Computed values

We ran Meep, on r2SCAN with the gap of HSE06 on rhombohedral LaInSn$_3$Se$_5$ in R3m (gap: HSE06, wavelength: 413, period: 113, width: 34, height: 170) and found that its polarization extinction ratio (PER) of the wire grid at 413 nm is 52.3 dB and its optical transmission through the wire-grid polarizer (WGP) at 413 nm is 59 %.